Compound	Symmetry	Functional	Calculated band gap [eV]
Ni-Pd-Cu-Ag compound Ni2Pd2CuAg	P-1, triclinic	DFT-PBEsol	0.0